RhSb, (001) film, about 10 Å thick, with Ge for the outermost Sb | HISS (remark: doubtful) | workfunction: 4.43 eV
Mg2Cd2Se3Te (C2), S substituting for Se (site 2 of 2), 1 in 12 | HSE06 hybrid DFT (remark: doubtful: it includes the strain energy of another functional's geometry) | substitution energy E_sub: -0.04 eV
Ti2MoGa2 (P4/mbm) | r2SCAN meta-GGA | density of states N(E) averaged over approximately EF ± 0.4 eV: 0.638 states/eV per atom
Fe3Al (triiron aluminide) (Immm) | DFT (PBEsol) | D_calc: 7.120 g/cc | mean NN distance: 2.451 Å | average distance d_avg from Al to the 8 nearest atoms: 2.451 Å [lab value: Fe3Al (Fm-3m): density 6.72 g/cm³]
Au5Ag4Al (P4/mmm) | PET-MAD-S 1.6 (machine-learned potential) | G_Hill: 24.99 GPa | VRH-averaged elastic modulus E: 69.45 GPa | elastic constant C11: 125.0 GPa | elastic constant C12: 89.49 GPa | elastic constant C13: 97.84 GPa | elastic constant C33: 124.7 GPa
Pt2PdAl (P4/mbm), substitutional Co impurity at the Pt site (Co_{Pt}), site fraction 1/16 | BEEF-vdW | density of states N(E) averaged over approximately EF ± 0.4 eV: 0.567 states/eV per atom | spin polarization P close to the Fermi level: -12.45 % | net spin magnetisation per cell: 2.661 Bohr magnetons | maximum atom-resolved spin moment: 1.707 Bohr magnetons
Sr2Pt4Al3Si (C222) | DFT (PBEsol) | density of states N(E) averaged over approximately EF ± 0.4 eV: 0.504 states/eV per atom
ordered Ga0.5Al0.5As0.25Sb0.75 (Pmm2), neutral Sb antisite on the As site (Sb_{As}), 32-atom simulation cell, with respect to the elemental phases | DFT (PBEsol) | formation energy E_f: 0.43 eV
IrB3 (P6_3/mmc), (11-20)-oriented surface, slab thickness = 4.4 Å | HSE06 hybrid DFT | calculated band gap: 0.00 eV
V4Co5 (I4/mmm), (1 0 0)-oriented surface, slab thickness = 7.6 Å | GAM | calculated band gap: 0.00 eV
FeSO4 (ferrous sulphate) (Pmn2_1), (1 0 0)-oriented surface, slab thickness = 8.9 Å | HISS (remark: not the ground state) | EA: 2.57 eV
Ta2NbIn2Se6 (R32), (10-11)-oriented surface, slab thickness = 5.1 Å | HSE06 hybrid DFT | density of states N(E) averaged over approximately EF ± 0.2 eV: 0.129 states/eV per atom
Sc4PdNi2Zn (R-3m), (10-10)-oriented surface, slab thickness = 6.5 Å | DFT (PBEsol) | density of states N(E) averaged over approximately EF ± 0.2 eV: 0.825 states/eV per atom
alpha-quartz germanium oxide (P3_121), substitutional Zn impurity at the Ge site (Zn_{Ge}), site fraction 1/9 | r2SCAN meta-GGA | net spin magnetisation per cell: 2 Bohr magnetons | maximum atom-resolved spin moment: 0.468 Bohr magnetons
Ga2S2Te, As substituting for Te in a sheet, 1 in 12 | DFT (PBEsol) | workfunction: 5.30 eV
Zr10Ga3Sb3 (P-62m), neutral Ga-site vacancy (V_{Ga}), 32-atom simulation cell, with respect to the elemental phases | MACE-MPA-0 (machine-learned potential) | formation energy E_f: 3.01 eV